Simulation summary

Calculations on the reaction SiH3CH3(g) → SiH2CH3* + H* (dissociative adsorption) at the two atoms of one dimer (bare Si and bare Si) on clean Si(001)-2×1 with +3.0% in-plane biaxial strain (2.51 nm² cell) with transition-state theory on r2SCAN+rVV10 (remark: this method missed its lab check on barriers) yield a log10 of the rate constant of crossing the barrier in s⁻¹ (from the adsorbed state, 800 °C) of 11.2 and a log10 of the rate constant of crossing the barrier in s⁻¹ (from the adsorbed state, 1000 °C) of 11.4.
Calculations on the reaction SiHCl2* → SiHCl* + Cl* (decomposition of an adsorbed fragment; the group's Cl moves to a surface Ge atom that is three or more bonds from its site, and its Si atom bonds to a surface Ge atom that is two bonds from its site) at the two atoms of one dimer (Ge-SiHCl2 and Ge-H) on otherwise bare Si(001)-2×1 with a single-atomic-layer Ge termination (2.36 nm² cell) with transition-state theory on rev-vdW-DF2//r2SCAN+rVV10 (remark: r2SCAN+rVV10 missed its lab check on barriers; a state with two lone dangling bonds may have a lower, spin-polarized form) yield a log10 of the rate constant of crossing the barrier in s⁻¹ (400 °C) of 6.5, a log10 of the rate constant of crossing the barrier in s⁻¹ (600 °C) of 7.9, a log10 of the rate constant of crossing the barrier in s⁻¹ (800 °C) of 8.7 and a log10 of the rate constant of crossing the barrier in s⁻¹ (1000 °C) of 9.3.
Calculations on the reaction Hf-O-H* + GaMe3 → Hf-O-GaMe2* + CH4 (next cycle's ligand exchange; following O-H* + HfCl4 → O-HfCl3* + HCl and then O-HfCl3* + H2O → O-HfCl2(OH)* + HCl and then O-HfCl2(OH)* + H2O → O-HfCl(OH)2* + HCl and then O-HfCl(OH)2* + H2O → O-Hf(OH)3* + HCl; the grafted Hf is bonded to one O and one OH of the surface) on low-cristobalite SiO2(101) with 4.9 single silanol groups per square nanometre (1.63 nm² cell) with transition-state theory on r2SCAN+rVV10 (remark: this method missed its lab check on barriers) yield a log10 of the rate constant of crossing the barrier in s⁻¹ (from the adsorbed state, 300 °C) of 6.2 and a log10 of the rate constant of crossing the barrier in s⁻¹ (from the adsorbed state, 400 °C) of 7.1.